Calculated properties

We ran LC-ωPBE-D3(BJ)/SMD//B3LYP-D4 with no outer waters and a literature proton hydration energy on the acid ionization reaction C5H8NO4⁻(aq) ⇌ H⁺(aq) + C5H7NO4²⁻(aq) (ligand, in any protonation state: L-glutamate) (remark: the same calculation in ωB97M-V/SMD missed its lab check; the method's mean absolute error on like measurements is 3.8 log units) and found that its ionisation constant pKa at 25 °C is 16.4.
We ran r2SCAN-D4/SMD//B3LYP-D4 with 12 explicit outer waters on the dissociation of aqueous [WO(C2O4)(OH)2(H2O)] into H⁺ and [WO2(C2O4)(OH)(H2O)]⁻ (ligand, in any protonation state: oxalate) (remark: the same calculation in ωB97M-V/SMD missed its lab check; the method's mean absolute error on like measurements is 2.6 log units; a species often fell apart among outer waters; a structure keeps a stray imaginary mode) and found that its ionisation constant pKa at 25 °C is -2.7.
We ran PBE0-D3(BJ)/SMD//B3LYP-D4 with no outer waters and a literature proton hydration energy on the aqueous equilibrium [CrF4(H2O)2]⁻ ⇌ [CrF4(OH)(H2O)]²⁻ + H⁺ (remark: the same calculation in ωB97M-V/SMD missed its lab check; the method's mean absolute error on like measurements is 4.1 log units) and found that its ionisation constant pKa at 25 °C is 14.7.
When the aqueous equilibrium [Al(C2H7O7P2)(H2O)4]²⁺ + H2O ⇌ [Al(C2H6O7P2)(H2O)5]⁺ + H⁺ (ligand, in any protonation state: 1-hydroxyethane-1,1-diphosphonate) is calculated with ωB97M-V/C-PCM//B3LYP-D4 with no outer waters and a literature proton hydration energy (remark: the same calculation in ωB97M-V/SMD missed its lab check), the ionisation constant pKa at 25 °C is -4.4.
When the aqueous equilibrium [Zn(C3H2O4)(H2O)4] + H2O ⇌ [Zn(C3H2O4)(OH)(H2O)4]⁻ + H⁺ (ligand, in any protonation state: malonate) is calculated with r2SCAN-D4/SMD//B3LYP-D4 with 12 explicit outer waters (remark: the same calculation in ωB97M-V/SMD missed its lab check; the method's mean absolute error on like measurements is 2.6 log units), the ionisation constant pKa at 25 °C is 9.0.
When the dissociation of aqueous [Hf(C6H5O7)(OH)(H2O)3] into H⁺ and [Hf(C6H5O7)(OH)2(H2O)2]⁻ (ligand, in any protonation state: citrate) is calculated with ωB97M-V/C-PCM//B3LYP-D4 with no outer waters and a literature proton hydration energy (remark: the same calculation in ωB97M-V/SMD missed its lab check), the ionisation constant pKa at 25 °C is -0.8.
We ran ωB97M-V/SMD//B3LYP-D4 with 12 explicit outer waters on the aqueous-phase deprotonation reaction [W(OH)2(H2O)4]²⁺ → [W(OH)3(H2O)3]⁺ + H⁺ (remark: this method missed its lab check; the method's mean absolute error on like measurements is 1.6 log units) and found that its ionisation constant pKa at 25 °C is 3.3 and its standard molar Gibbs energy of reaction at 25 °C is 18.8 kJ/mol.
We ran r2SCAN-D4/SMD//B3LYP-D4 with no outer waters and a literature proton hydration energy on the aqueous equilibrium [SnCl3(OH)(H2O)2] ⇌ [SnCl3(OH)2(H2O)]⁻ + H⁺ (remark: the same calculation in ωB97M-V/SMD missed its lab check; the method's mean absolute error on like measurements is 4.0 log units) and found that its ionisation constant pKa at 25 °C is 1.1.
When the aqueous equilibrium [SiF2(OH)3]⁻ ⇌ [SiO2F2]²⁻ + H2O + H⁺ is calculated with PBE0-D3(BJ)/SMD//B3LYP-D4 with 12 explicit outer waters (remark: the same calculation in ωB97M-V/SMD missed its lab check; the method's mean absolute error on like measurements is 2.2 log units), the ionisation constant pKa at 25 °C is 7.7.
We ran DLPNO-CCSD(T)/CBS//B3LYP-D4 plus ωB97M-V/SMD solvation with no outer waters and a literature proton hydration energy on H⁺ release from aqueous [Bi(OH)2(H2O)4]⁺ yielding dissolved [Bi(OH)3] plus 3 H2O (remark: the same calculation in ωB97M-V/SMD missed its lab check; the method's mean absolute error on like measurements is 4.4 log units) and found that its ionisation constant pKa at 25 °C is -2.3.
We ran ωB97M-V/C-PCM//B3LYP-D4 with no outer waters and a literature proton hydration energy on the aqueous-phase deprotonation reaction [In(NO3)(H2O)5]²⁺ → [In(NO3)(OH)(H2O)4]⁺ + H⁺ (ligand, in any protonation state: nitrate) (remark: the same calculation in ωB97M-V/SMD missed its lab check) and found that its ionisation constant pKa at 25 °C is -6.6.
We ran DLPNO-CCSD(T)/CBS//B3LYP-D4 plus ωB97M-V/SMD solvation with no outer waters and a literature proton hydration energy on the ionization of aqueous C4H7NO4 to C4H6NO4⁻ and H⁺ (ligand, in any protonation state: iminodiacetate) (remark: the same calculation in ωB97M-V/SMD missed its lab check; the method's mean absolute error on like measurements is 3.2 log units) and found that its ionisation constant pKa at 25 °C is 4.0.
We ran ωB97M-V/SMD//B3LYP-D4 with no outer waters and a literature proton hydration energy on the reaction [TeO(OH)5]⁻(aq) ⇌ [TeO2(OH)4]²⁻(aq) + H⁺(aq) (remark: this method missed its lab check; the method's mean absolute error on like measurements is 4.1 log units) and found that its ionisation constant pKa at 25 °C is 14.3 and its standard molar Gibbs energy of reaction at 25 °C is 81.7 kJ/mol.
We ran PBE0-D3(BJ)/SMD//B3LYP-D4 with 12 explicit outer waters on the aqueous equilibrium [Ir(OH)4(H2O)2]⁻ ⇌ [Ir(OH)5(H2O)]²⁻ + H⁺ (remark: the same calculation in ωB97M-V/SMD missed its lab check; the method's mean absolute error on like measurements is 2.2 log units) and found that its ionisation constant pKa at 25 °C is 9.8.
We ran LC-ωPBE-D3(BJ)/SMD//B3LYP-D4 with no outer waters and a literature proton hydration energy on the aqueous-phase deprotonation reaction [Pb(NH3)2(H2O)2]²⁺ → [Pb(NH3)2(OH)(H2O)]⁺ + H⁺ (remark: the same calculation in ωB97M-V/SMD missed its lab check; the method's mean absolute error on like measurements is 4.1 log units) and found that its ionisation constant pKa at 25 °C is 9.7.
When the dissociation of aqueous [Cu(OH)(H2O)] into H⁺ and [Cu(OH)2]⁻ is calculated with PBE0-D3(BJ)/SMD//B3LYP-D4 with 12 explicit outer waters (remark: the same calculation in ωB97M-V/SMD missed its lab check; the method's mean absolute error on like measurements is 2.2 log units), the ionisation constant pKa at 25 °C is 9.6.
When the ionization of aqueous C6H5N3 to C6H4N3⁻ and H⁺ (ligand, in any protonation state: benzotriazole) is calculated with DLPNO-CCSD(T)/CBS//B3LYP-D4 plus ωB97M-V/SMD solvation with no outer waters and a literature proton hydration energy (remark: the same calculation in ωB97M-V/SMD missed its lab check; the method's mean absolute error on like measurements is 3.2 log units), the ionisation constant pKa at 25 °C is 11.8.
We ran r2SCAN-D4/SMD//B3LYP-D4 with 12 explicit outer waters on the dissociation of aqueous C2H4N3⁺ into H⁺ and C2H3N3 (ligand, in any protonation state: 1,2,3-triazole) (remark: the method's mean absolute error on like measurements is 2.0 log units) and found that its ionisation constant pKa at 25 °C is -0.4.
When the aqueous equilibrium [Zn(C2O4)(H2O)4] ⇌ [Zn(C2O4)(OH)(H2O)2]⁻ + H2O + H⁺ (ligand, in any protonation state: oxalate) is calculated with ωB97M-V/C-PCM//B3LYP-D4 with no outer waters and a literature proton hydration energy (remark: the same calculation in ωB97M-V/SMD missed its lab check), the ionisation constant pKa at 25 °C is 8.0.
When the aqueous equilibrium [GeF(OH)4]⁻ + H2O ⇌ [GeF(OH)5]²⁻ + H⁺ is calculated with r2SCAN-D4/SMD//B3LYP-D4 with no outer waters and a literature proton hydration energy (remark: the same calculation in ωB97M-V/SMD missed its lab check; the method's mean absolute error on like measurements is 4.0 log units), the ionisation constant pKa at 25 °C is 18.9.
When the reaction [Ba(H2O)9]²⁺ ⇌ [Ba(OH)(H2O)7]⁺ + H2O + H⁺ in aqueous solution is calculated with r2SCAN-D4/SMD//B3LYP-D4 with 12 explicit outer waters (remark: the same calculation in ωB97M-V/SMD missed its lab check; the method's mean absolute error on like measurements is 2.6 log units), the ionisation constant pKa at 25 °C is 11.6.
We ran DLPNO-CCSD(T)/CBS//B3LYP-D4 plus ωB97M-V/SMD solvation with no outer waters and a literature proton hydration energy on the ionization of aqueous C3H4O4 to C3H3O4⁻ and H⁺ (ligand, in any protonation state: malonate) (remark: the same calculation in ωB97M-V/SMD missed its lab check; the method's mean absolute error on like measurements is 3.2 log units) and found that its ionisation constant pKa at 25 °C is 2.3.
We ran LC-ωPBE-D3(BJ)/SMD//B3LYP-D4 with no outer waters and a literature proton hydration energy on the aqueous equilibrium [Bi(NH3)(H2O)7]³⁺ ⇌ [Bi(NH3)(OH)(H2O)5]²⁺ + H2O + H⁺ (remark: the same calculation in ωB97M-V/SMD missed its lab check; the method's mean absolute error on like measurements is 4.1 log units) and found that its ionisation constant pKa at 25 °C is -0.7.
We ran r2SCAN-D4/SMD//B3LYP-D4 with no outer waters and a literature proton hydration energy on the dissociation of aqueous C5H12NO2S⁺ into H⁺ and C5H11NO2S (ligand, in any protonation state: L-methioninate) (remark: the same calculation in ωB97M-V/SMD missed its lab check; the method's mean absolute error on like measurements is 3.4 log units) and found that its ionisation constant pKa at 25 °C is 2.0.